[r2SCAN+rVV10 with HSE06 band edges] TiO2(112) [I41/amd]/AlGaN2(100) [wurtzite (11-20)] heterointerface: valence offset (film less substrate) = -0.968 eV, conduction offset (film less substrate) = -1.76 eV
[r2SCAN+rVV10 with HSE06 band edges] hexagonal BN(0001)/hexagonal CdS(10-10) heterointerface, coincidence cell 2: valence offset (film less substrate) = -0.101 eV, conduction offset (film less substrate) = 3.22 eV